DFT results

the gas-phase reaction SiMe3(iBu) → SiHMe3 + Me2C=CH2 was studied in ωB97M(2)//PBE0-D3(BJ) (remark: not checked against measurements), where its single-step enthalpy barrier at 298 K equals 341.5 kJ mol⁻¹.

Within r²SCAN + harmonic transition-state theory, a Si dangling bond (backed by three O) near the interface of SiO2 on Si(001) (model 3) (3.6 Å into the amorphous SiO2 from interface 2, total charge 0, reaction: Si• + H2 → Si-H + H) (remark: one path at one site in one model; only H's modes are counted; no tunnelling; the same calculation in HSE06 missed its lab check) is found to have a forward kinetic isotope effect, kH/kD, at 125 °C of 5.1, a forward kinetic isotope effect, kH/kD, at 400 °C of 3.0, a kinetic isotope effect on the reverse rate constant, kH/kD, at 125 °C of 2.3 and a kinetic isotope effect on the reverse rate constant, kH/kD, at 400 °C of 1.8.

The band of the umbrella of CH3 bonded to C (one mode per cell) at the reacting site after the step N-H* + Si(nPr)Cl3 → N-Si(nPr)Cl2* + HCl on β-Si3N4(0001) with 6.0 NH2 and 6.0 NH per nm² (1.5 nm² cell) was studied in rev-vdW-DF2 (remark: not checked against measurements; the product may have lower forms), where its absolute IR intensity A per cell (E-field perpendicular to the surface) equals 2.1 km/mol.

Within r²SCAN, an H atom (neighbours Ga at 1.90 Å (which has 5 O); nearest O at 2.36 and 2.55 Å) with the most spin in its sphere at interstitial H (charge 0; as H on metal; nearest metals Ga at 1.9 Å, Zn at 2.6 Å, Ga at 2.7 Å, Ga at 2.8 Å and In at 2.9 Å) in amorphous In-Ga-Zn-O (In:Ga:Zn = 2:1:1) (remark: a learned potential made the glass; this form is never the stable one in HSE06) is found to have a ¹H Fermi contact hyperfine coupling of 1127 MHz, a ¹H hyperfine coupling tensor principal component (smallest in magnitude) of 1122 MHz, an A_mid(¹H) (hyperfine principal value of intermediate magnitude) of 1127 MHz and a ¹H HFCC (largest-magnitude principal component) of 1133 MHz.